Computed values

Formula & Space group & Case & Method & Remark & Result \\
\hline
CaOF & C2/m & ε$_{biax}$ = +2.4% in the (001) plane & DFT-r2SCAN & doubtful & hole effective mass m$_h$* harmonically averaged over directions 7.454 mₑ \\
lead magnesium tin sulfide Pb$_2$MgSnS$_4$ & R-3m & - & PET-OMAD-S (machine-learned potential) & - & formation enthalpy -0.73 eV atom⁻¹ \\
2H-TaS$_2$ & - & - & r²SCAN+D3(BJ) & - & N(E) within ~0.2 eV of E$_F$ 0.759 states/eV per atom \\
lithium lanthanum nickel silicide LiLaNiSi & F-43m & - & MACE-MPA-0 (machine-learned potential) & without LO-TO splitting & highest phonon wavenumber at q = 0 (without LO–TO splitting) 406 1/cm \\
V-Mn-Al compound VMnAl$_2$ & P4/mmm & - & DFT (LDA) & - & orbital moment of the most magnetic element 0.037 μB; ν$_{VRH}$ 0.287; polycrystalline longitudinal sound velocity 7.184 km s⁻¹; transverse acoustic velocity v$_T$ in polycrystalline form 3.929 km s⁻¹; Debye temperature Θ$_D$ from the average sound velocity 556.8 K \\
Ba$_2$SnGeO$_6$ & P4/mmm & - & MACE-MPA-0 (machine-learned potential) & without LO-TO splitting & highest phonon wavenumber at q = 0 (without LO–TO splitting) 635 1/cm \\
CuSiO$_3$ & Pmma & ε$_{biax}$ = -2.4% in the (001) plane & r²SCAN+D3(BJ) & not the ground state; doubtful & hole effective mass m$_h$* harmonically averaged over directions 2.022 mₑ; strain energy E$_s$ 8.079 meV per atom \\
C$_4$H$_7$BrINO$_2$ & Cc & - & DFT-HSE06 & - & mean first-shell distance at the O site 1.335 Å \\